Simulation summary

According to derived from HSE06, and from the study of doping limits (r2SCAN+rVV10, against HSE06's band edges), Ga4SbAs3 [P-43m] has a width of the Fermi-level window between the doping limits of 2.20 eV. At the derived from HSE06, and from the study of doping limits (r2SCAN, against HSE06's band edges) level, Cu2GeO3 [Cc] shows a width of the Fermi-level window between the doping limits of 1.17 eV. According to derived from HSE06, and from the study of doping limits (r2SCAN, against HSE06's band edges), ordered Cd0.2Zn0.8O [I-4m2] has a width of the Fermi-level window between the doping limits of 3.46 eV. According to derived from HSE06, and from the study of doping limits (r2SCAN, against HSE06's band edges), ordered Ga0.5Al0.5As0.5P0.5 [R3m] has a width of the Fermi-level window between the doping limits of 2.69 eV. According to derived from HSE06, and from the study of doping limits (r2SCAN, against HSE06's band edges), melilite-type Sr2ZnGe2O7 has a width of the Fermi-level window between the doping limits of 2.92 eV. At the derived from HSE06, and from the study of doping limits (r2SCAN+rVV10, against HSE06's band edges) level, Ge2As2Te5 [P-3m1] shows a width of the Fermi-level window between the doping limits of -0.17 eV. According to derived from HSE06, and from the study of doping limits (r2SCAN+rVV10, against HSE06's band edges), LaNdTe3 [Pnma] has a width of the Fermi-level window between the doping limits of 2.29 eV. At the derived from HSE06, and from the study of doping limits (r2SCAN, against HSE06's band edges) level, SrSnTeO6 [P312] shows a width of the Fermi-level window between the doping limits of 2.60 eV. At the derived from HSE06, and from the study of doping limits (r2SCAN, against HSE06's band edges) level, ZnWO4 [P2/c] shows a width of the Fermi-level window between the doping limits of 2.82 eV. According to derived from HSE06, and from the study of doping limits (r2SCAN, against HSE06's band edges), RbCu2TaTe4 [Ama2] has a width of the Fermi-level window between the doping limits of 1.86 eV. According to derived from HSE06, and from the study of doping limits (r2SCAN+rVV10, against HSE06's band edges), Ga2GeTe [I-42d] has a width of the Fermi-level window between the doping limits of 0.90 eV. At the derived from HSE06, and from the study of doping limits (r2SCAN, against HSE06's band edges) level, ZnSb2O6 [P42/mnm] shows a width of the Fermi-level window between the doping limits of 2.73 eV.